Simulation summary

Calculations on the reaction O-H* + ZnEt2 → O-ZnEt* + C2H6 (first ligand exchange) on mixed OH- and H-terminated Ge(100)-(2×1), one of each on every dimer, OH all on one side of the dimer row (in-plane supercell area 1.28 nm²) with transition-state theory on ωB97M-V//r2SCAN+rVV10 (remark: r2SCAN+rVV10 missed its lab check on barriers) yield a log10 of the rate constant of crossing the barrier in s⁻¹ (from the adsorbed state, 100 °C) of 1.6, a log10 of the rate constant of crossing the barrier in s⁻¹ (from the adsorbed state, 200 °C) of 3.8, a log10 of the rate constant of crossing the barrier in s⁻¹ (from the adsorbed state, 300 °C) of 5.2 and a log10 of the rate constant of crossing the barrier in s⁻¹ (from the adsorbed state, 400 °C) of 6.3. Calculations on the reaction O-H* + O-SnBr3* → (O)2SnBr2* + HBr (later ligand exchange; following O-H* + SnBr4 → O-SnBr3* + HBr; the grafted Sn is bonded to one O of the surface) on amorphous SiO<sub>2</sub> with 4.1 OH groups per square nanometer (in-plane supercell area 1.45 nm²) with transition-state theory on RPBE//r2SCAN+rVV10 (remark: r2SCAN+rVV10 missed its lab check on barriers; one patch of a glass that a learned potential made) yield a log10 of the rate constant of crossing the barrier in s⁻¹ (100 °C) of -4.4, a log10 of the rate constant of crossing the barrier in s⁻¹ (200 °C) of -0.9, a log10 of the rate constant of crossing the barrier in s⁻¹ (300 °C) of 1.4 and a log10 of the rate constant of crossing the barrier in s⁻¹ (400 °C) of 3.0.